Simulation summary

Crystal & Symmetry & System & lab value & Theory & Remark & net magnetic moment μ [μB/atom] \\
\hline
Al8Fe6IrPt & I4/mmm & - & - & BEEF-vdW & - & 0.17 \\
AlO3Ti & Pnma & - & - & HSE06 & - & 0.20 \\
Co3Ni2Pt3 & Immm & - & - & HSE06 & - & 1.12 \\
Cl6KMn2Rb & Cmmm & - & - & HSE06 & - & 1.00 \\
(110) AuFe2Pd3 surface & P4/mmm & 7.7-Å-thick slab & - & PBEsol & - & 1.17 \\
(010) CuNi3 surface & C2/m & 4.9-Å-thick slab & - & HSE06 & doubtful: the run may have ended in a false, metastable or unconverged electronic or spin state & 0.69 \\
Fe3RuTa2 & P63/mmc & - & - & PBEsol & - & 0.17 \\
(0001) rhombohedral EuFO surface & - & 6.4-Å-thick slab & - & PBEsol & - & 2.00 \\
Ru4Co & R-3m & - & - & r2SCAN & - & 0.48 \\
(11-20) CoW surface & R-3m & 4.0-Å-thick slab & - & optB88-vdW & - & 0.37 \\
CoPt & P-3m1 & - & CoPt (tetragonal, P4/mmm): saturation moment per atom 1.18 μB (low temperature) & BEEF-vdW & - & 1.05 \\
Cl6Cs2FeLi & - & (110)-cut slab, thickness ≈ 14 Å, I substituted for the outermost Cl & - & HISS & - & 0.47 \\
FeCo4Ga5 & P4/mmm & - & - & r2SCAN & - & 0.20 \\
CrISe & Pmmn & 2D sheet, 3-layer & - & HLE17 & - & 1.00 \\
BaIrO6Sb & P312 & - & - & r2SCAN+D3(BJ) & - & 0.22 \\
(010) CrPt5 surface & Cmmm & 5.8-Å-thick slab & - & HISS & - & 0.63 \\
Br3Pu & Cmcm & 2D sheet, 1 layer thick & - & rVV10+SOC & - & 1.18 \\
(100) AlGa2Mn3 surface & Cmmm & 7.6-Å-thick slab & - & HSE06 & - & 1.91 \\
(111) L12 Sn3U surface & - & 7.9-Å-thick slab & - & HSE06 & not the ground state; doubtful & 0.66 \\
CuMoO4-III & P-1 & - & - & HSE06 & not the ground state; doubtful: two programs disagree under PBEsol & 0.17 \\
DyNi2Si2 & I4/mmm & - & - & HSE06 & - & 1.04 \\
NiO4Rb4 & C2/m & - & - & vdW-DF & - & 0.22 \\
Br6GeMn2 & C2/m & 2D sheet, 2-layer & - & rMS-RPBEl & - & 1.11 \\
(11-20) Br6CsMnY surface & P312 & 7.0-Å-thick slab & - & LDA & - & 0.56 \\
(110) CoNi4Pt5 surface & P4/mmm & 5.7-Å-thick slab & - & HSE06 & - & 0.89 \\
Mg2VBr6 & C2/m & - & - & LDA & - & 0.33 \\
LaNi3Zn2 & - & (110)-cut slab, ca. 12 Å thick, in the ordered crystal's own setting, outermost Ni sites occupied by Co & - & PBEsol & - & 0.10 \\
Y3MnAl3SiGe & P-6 & - & - & r2SCAN & - & 0.27 \\
MnFeSnF6 & C2 & - & - & PBEsol & - & 1.00 \\
(101) CaCoF4 surface & I41/a & 9.4-Å-thick slab & - & r2SCAN+rVV10 & - & 0.50 \\
(11-20) CoFe2Mn2 surface & R3m & 3.6-Å-thick slab & - & r2SCAN & - & 3.21 \\
(10-10) Ni5Pd surface & P-62m & 7.5-Å-thick slab & - & HSE12s & - & 0.86 \\